First-principles data

Sc2RuPdC (space group P4/mmm) by DFT (r2SCAN) → shortest Ru–C bond length 1.91 Å, shortest Sc–C bond length 2.26 Å, shortest Sc–Pd bond length 2.96 Å
Cu2RhBr6 (space group C2/m) by r2SCAN+U+rVV10 → shortest Cu–Br bond length 2.49 Å, shortest Rh–Br bond length 2.49 Å
Li4ZrRuO6 (space group C2) by DFT (r2SCAN) → shortest Ru–O bond length 1.99 Å, shortest Li–O bond length 2.03 Å, shortest Zr–O bond length 2.09 Å
Ag5Zn (space group P4/mmm) by DFT (r2SCAN) → shortest Ag–Zn bond length 2.74 Å, smallest silver–silver separation d_min 2.90 Å
BaPd2InGa (space group P4/nmm) by DFT (r2SCAN) → shortest Pd–Ga bond length 2.57 Å, shortest Pd–In bond length 2.80 Å, shortest Ba–Pd bond length 3.41 Å
CrPd6Pt (space group P4/mmm) by DFT (r2SCAN) → smallest palladium–palladium separation d_min 2.71 Å, shortest Cr–Pd bond length 2.74 Å, shortest Pd–Pt bond length 2.74 Å
GdO(OH) (space group P21/m) by DFT (r2SCAN) → shortest O–H bond length 0.96 Å, shortest Gd–O bond length 2.30 Å
Tl2InNpS4 (space group P2/m) by r2SCAN+rVV10 → shortest In–S bond length 2.67 Å, shortest Np–S bond length 2.77 Å, shortest Tl–S bond length 3.16 Å
Y2TiRh2 (space group C2/c) by DFT (r2SCAN) → shortest Ti–Rh bond length 2.46 Å, shortest Y–Rh bond length 2.95 Å
CaBiO3 (space group C2/m) by DFT (r2SCAN) → shortest Bi–O bond length 2.11 Å, shortest Ca–O bond length 2.32 Å
YAg5Cl8 (space group I-4) by DFT (r2SCAN) → shortest Ag–Cl bond length 2.64 Å, shortest Y–Cl bond length 2.67 Å
Ba3FeRu2O9 (space group P6_3/mmc) by r2SCAN+U → shortest Ru–O bond length 1.94 Å, shortest Fe–O bond length 2.04 Å, shortest Ba–O bond length 2.87 Å
Pd5AuZn4 (space group P4/mmm) by DFT (r2SCAN) → shortest Pd–Zn bond length 2.58 Å, shortest Pd–Au bond length 2.85 Å
Ni2CuSi (space group Fm-3m) by DFT (r2SCAN) → shortest Ni–Cu bond length 2.41 Å, shortest Ni–Si bond length 2.41 Å
KBeP (space group C2/m) by DFT (r2SCAN) → shortest Be–P bond length 2.11 Å, shortest K–Be bond length 3.19 Å
Cs2AgSe6 (space group P-1) by r2SCAN+rVV10 → smallest selenium–selenium separation d_min 2.36 Å, shortest Ag–Se bond length 2.59 Å, shortest Cs–Se bond length 3.59 Å
PtZn2Al (space group P6_3/mmc) by DFT (r2SCAN) → shortest Pt–Al bond length 2.44 Å, shortest Pt–Zn bond length 2.62 Å
Ba3SrPt2 (space group C2/m) by r2SCAN+rVV10 → shortest Sr–Pt bond length 3.04 Å, shortest Ba–Pt bond length 3.06 Å
C7H8O3S (space group P2_12_12_1) by r2SCAN+rVV10 → shortest H–O bond length 0.98 Å, shortest C–H bond length 1.08 Å, shortest C–O bond length 1.36 Å, smallest carbon–carbon separation d_min 1.37 Å, shortest C–S bond length 1.71 Å
Na4NpO2(CO3)3 (space group Cc) by r2SCAN+U → shortest C–O bond length 1.25 Å, shortest Np–O bond length 1.80 Å, shortest Na–O bond length 2.31 Å
Ca4AgGa3 (space group Pmm2) by DFT (r2SCAN) → shortest Ag–Ga bond length 2.66 Å, smallest gallium–gallium separation d_min 2.70 Å, shortest Ca–Ga bond length 3.15 Å, shortest Ca–Ag bond length 3.18 Å
CaRuCuSi2 (space group I-4m2) by DFT (r2SCAN) → shortest Cu–Si bond length 2.38 Å, shortest Ru–Si bond length 2.38 Å, shortest Ca–Si bond length 3.10 Å
Sc4PdInGa2 (space group R-3m) by DFT (r2SCAN) → shortest Sc–Pd bond length 2.80 Å, shortest Sc–Ga bond length 2.84 Å, shortest Sc–In bond length 2.98 Å
Ti6NbMo2 (space group P-3m1) by DFT (r2SCAN) → shortest Ti–Mo bond length 2.45 Å, shortest Ti–Nb bond length 2.56 Å